Simulation summary

We ran ωB97M-V//ωB97X-D3(BJ) on gaseous Ga(vinyl) (name: vinylgallium) (remark: more diffuse functions might bind the anion more; the ion is at best metastable) and found that its Ga 4p share of the extra electron's orbital in the relaxed anion is 84 %, its C 2p share of the extra electron's orbital in the relaxed anion is 15 % and its root-mean-square radius of the extra electron's orbital in the relaxed anion is 2.7 Å.
We ran ωB97M-V//ωB97X-D3(BJ) on gaseous Ga(SiMe3)Cl2 (name: dichloro(trimethylsilyl)gallium) and found that its Ga 4p share of the extra electron's orbital in the relaxed anion is 41 %, its Ga 4s share of the extra electron's orbital in the relaxed anion is 19 %, its Cl 3p share of the extra electron's orbital in the relaxed anion is 14 %, its Si 3p share of the extra electron's orbital in the relaxed anion is 9 %, its share of the extra electron's orbital in the relaxed anion that lies outside the free atoms' occupied shells is 8 % and its root-mean-square radius of the extra electron's orbital in the relaxed anion is 2.2 Å.
We ran ωB97M-V//ωB97X-D3(BJ) on gaseous GaHI (name: hydridoiodogallium) and found that its Ga 4p share of the extra electron's orbital in the relaxed anion is 34 %, its Ga 4s share of the extra electron's orbital in the relaxed anion is 27 %, its H 1s share of the extra electron's orbital in the relaxed anion is 19 %, its I 5p share of the extra electron's orbital in the relaxed anion is 18 % and its root-mean-square radius of the extra electron's orbital in the relaxed anion is 2.2 Å.
When gaseous GaH2(SiMe3) (name: dihydrido(trimethylsilyl)gallium) is calculated with ωB97M-V//ωB97X-D3(BJ), the Ga 4p share of the extra electron's orbital in the relaxed anion is 78 %, the Ga 4s share of the extra electron's orbital in the relaxed anion is 6 %, the Si 3p share of the extra electron's orbital in the relaxed anion is 4 % and the root-mean-square radius of the extra electron's orbital in the relaxed anion is 2.3 Å.